Q: What does HISS+SOC give for Hf4MoGa [P4/mcc]?
A: The density of states within about 0.4 eV of the Fermi energy is 0.702 states/eV per atom.

Q: What does SCAN give for TaBi2PO10 [Fmmm] (at 8 GPa)?
A: The density of states within about 0.4 eV of the Fermi energy is 0.250 states/eV per atom.

Task: estimate the DFT-PBEsol result for Ti2NbSn [P42/mmc] (on the lattice of Ti2VSn).
Answer: density of states within about 0.4 eV of the Fermi energy 1.351 states/eV per atom

Task: estimate the DFT-HSE06 result for Ti3HfMn4 [Fmmm] (on the lattice of Ti3TaMn4) (remark: doubtful: the average over energy may be far from the value at the Fermi level itself, and can even change the other way).
Answer: density of states within about 0.4 eV of the Fermi energy 1.038 states/eV per atom

Q: What does HSE06+D3(BJ) give for NbW3S5Te3 [P3m1] (-1.5% biaxial strain in the (0001) plane)?
A: The density of states within about 0.4 eV of the Fermi energy is 0.242 states/eV per atom.

Task: estimate the DFT-r2SCAN result for Co3BiO8 [R-3m] (at 20 GPa).
Answer: density of states within about 0.4 eV of the Fermi energy 0.518 states/eV per atom, degree of spin polarisation around EF -85.31 % and maximum atom-resolved spin moment 0.501 μ_B

Q: What does MGGAC give for CoIrSb2O8 [P-1] (+1.5% biaxial strain in the (010) plane)?
A: The density of states within about 0.4 eV of the Fermi energy is 0.429 states/eV per atom.

Task: estimate the vdW-DF-C09 result for Ag8Bi2Sb [C2/m] (on the lattice of Ag8Sn2Sb).
Answer: density of states within about 0.4 eV of the Fermi energy 0.288 states/eV per atom

Q: What does AM05+U give for Al2W2O7 [C2/m] (on the lattice of Al2Hf2O7)?
A: The density of states within about 0.4 eV of the Fermi energy is 0.543 states/eV per atom.

Q: What does rev-vdW-DF2 give for NbW3S3Se5 [P3m1]?
A: The density of states within about 0.4 eV of the Fermi energy is 0.249 states/eV per atom.

Task: estimate the r²SCAN+SOC result for Sc3Hf2TiIr6 [Cmmm].
Answer: density of states within about 0.4 eV of the Fermi energy 0.544 states/eV per atom

Q: What does DFT-PBEsol give for TaCoIr [Pmmm]?
A: The density of states within about 0.4 eV of the Fermi energy is 0.617 states/eV per atom.

Q: What does r²SCAN+D3(BJ) give for ZrI2 [R-3]?
A: The density of states within about 0.4 eV of the Fermi energy is 0.683 states/eV per atom and the structural energy difference relative to the R3m form is 63.27 meV/atom.

Task: estimate the SCAN+rVV10 result for Sn4S6SeTe [P3m1] (on the lattice of Zr4S6SeTe).
Answer: density of states within about 0.4 eV of the Fermi energy 0.162 states/eV per atom

Q: What does DFT-HSE06 give for Rh4Au2Ni5 [P-1] (remark: doubtful: the cell isn't fully relaxed)?
A: The density of states within about 0.4 eV of the Fermi energy is 0.381 states/eV per atom, the degree of spin polarisation around EF is -36.84 % and the maximum atom-resolved spin moment is 1.177 μ_B.

Task: estimate the DFT-HSE06 result for Ba3La6CoRu2 [P-31m].
Answer: density of states within about 0.4 eV of the Fermi energy 0.830 states/eV per atom

Q: What does r²SCAN+D3(BJ) give for C18H10F2N2O4 [P-1] (at 1 GPa)?
A: The density of states within about 0.4 eV of the Fermi energy is 0.081 states/eV per atom.

Task: estimate the DFT-r2SCAN result for Pt4Ag2InGa [P4/mmm] (-1% biaxial strain in the (001) plane).
Answer: density of states within about 0.4 eV of the Fermi energy 0.272 states/eV per atom, E_strain 1.967 meV/atom and average in-plane normal stress (+ tensile, − compressive) -1.805 GPa

Task: estimate the OFR2 result for Hf2Ta6SiGe3 [C2].
Answer: density of states within about 0.4 eV of the Fermi energy 0.556 states/eV per atom

Q: What does DFT-PBEsol give for Re4S2Se5Te [P3m1]?
A: The density of states within about 0.4 eV of the Fermi energy is 0.873 states/eV per atom, the degree of spin polarisation around EF is 3.09 % and the maximum atom-resolved spin moment is 0.257 μ_B.

Task: estimate the DFT-PBEsol result for Ta2Ni12AlGa [I4/mmm].
Answer: density of states within about 0.4 eV of the Fermi energy 0.380 states/eV per atom

Q: What does DFT-PBEsol give for Nb4WCr3N4 [Amm2]?
A: The density of states within about 0.4 eV of the Fermi energy is 0.375 states/eV per atom.

Q: What does HSE06+D3(BJ) give for Hf3ZrSe3Te5 [P3m1]?
A: The density of states within about 0.4 eV of the Fermi energy is 0.152 states/eV per atom.

Task: estimate the HSE12s result for VSiC2 [P3m1] (+1% uniaxial strain along [11-20]).
Answer: density of states within about 0.4 eV of the Fermi energy 0.219 states/eV per atom